First-principles data

When the reaction cyclo[CCCHCHCH]* → CHCHCCCH* on Co/Si-terminated CoSi(100) precovered with 16.2 Si per nm² (A = 1.17 nm²) is calculated with RPBE//rev-vdW-DF2 (remark: the surface itself rearranges; the layer rearranges into a lower form than its reference; an adsorbed state may be short-lived; the barrier may be far too high, as the path may not begin at the reactant's lowest pose; the layer is metastable), the reverse activation barrier from the adsorbed product is 1.45 eV.